First-principles data

- LaTaO4 (#115): LDA hole mass (harmonic mean over directions) 3.666 m_e
- ordered Hf0.5Zr0.5GeO4 (#25): PBEsol hole mass (harmonic mean over directions) 1.659 m_e
- ordered BaHf0.5Zr0.5O3 (#123): AM05 (remark: doubtful) hole mass (harmonic mean over directions) 1.228 m_e
- Nb2O5 (#59), +2.25% biaxial strain in the (010) plane, other dimensions held: PBE hole mass (harmonic mean over directions) 2.193 m_e